Calculated properties

According to r2SCAN with spin–orbit coupling, Cl6 Hf1 K1 Li1 (P$\bar{3}$1c) has a spin-splitting energy ΔE (VB) of 0.00 meV, a valence-band spin-splitting coefficient α of 0.00 eV Å, a conduction-electron spin splitting of 0.00 meV and a conduction-band spin-splitting coefficient α of 0.00 eV Å. According to r2SCAN with spin–orbit coupling, C$_{12}$H$_{18}$N$_{2}$O$_{2}$ (C2/c) has a spin-splitting energy ΔE (VB) of 0.00 meV, a valence-band spin-splitting coefficient α of 0.00 eV Å, a conduction-electron spin splitting of 0.00 meV and a conduction-band spin-splitting coefficient α of 0.00 eV Å. At the DFT-r2SCAN level, ordered Sr$_{0.5}$Ca$_{0.5}$Pd$_{5}$ (Pmmm) shows a number of 4d electrons per palladium atom in filled states of 9.4 and a mean energy of the filled palladium 4d states measured from the Fermi level of -2.51 eV. At the r2SCAN+U shifted to the HSE06 gap level, Ca3 Co1 O6 Zn1 (C2/c) shows a refractive index n (λ → ∞) of 2.15, an optical dielectric constant of 4.61, a 589 nm refractive index of 2.26, a long-wavelength refractive-index anisotropy of 0.106, a birefringence value (Δn) at λ = 589 nm of 0.140 and an Abbe number of 11. According to DFT-r2SCAN, Al1 Mg3 Pt2 Y3 (P$\bar{6}$2m) has a mean Bader atomic volume of yttrium of 16.9 Å3, a mean Bader atomic volume of magnesium of 7.7 Å3, a mean Bader atomic volume of platinum of 39.8 Å3 and a mean Bader atomic volume of aluminum of 44.4 Å3. At the DFT-r2SCAN level, La1 O12 Tc3 (R3c) shows a formation enthalpy of -1.9 eV atom⁻¹. At the DFT-r2SCAN level, Ir1 Ni1 Y2 (Amm2) shows a g(E$_{F}$) of 0.59 per eV per atom. At the DFT-r2SCAN level, Ce1 La1 N4 Th2 (P2/m) shows a theoretical fundamental gap including spin–orbit effects of 0.00 eV.